- Ga₄Al₂PAs₅ (Pmm2, No. 25): PET-MAD-S 1.6 (machine-learned potential) shear modulus (VRH average) 41.43 GPa, Young's modulus (Voigt–Reuss–Hill average) 103.4 GPa, largest normal-mode wavenumber at the simulation cell's Brillouin-zone center 399.4 cm^-1, polycrystalline Poisson's ratio ν (Hill average) 0.247, calculated Vickers hardness (empirical relation) 6.256 GPa, isotropic aggregate V_P 5.204 km/s
- AlP (P4₂/mnm, No. 136), under uniaxial strain of +3% in the [001] direction: GW (G₀W₀@r2SCAN) calculated minimum direct energy gap 2.412 eV [observed: unstrained AlP (phase not stated): smallest direct gap 3.62 eV (77 K)]
- Ta₂AlLaO₈ (Cmmm, No. 65): r2SCAN+rVV10 formation energy per atom -3.21 eV atom⁻¹
- GaTlF₆ (R3̄, No. 148): TM average volume per atom 12.9 Å^3/atom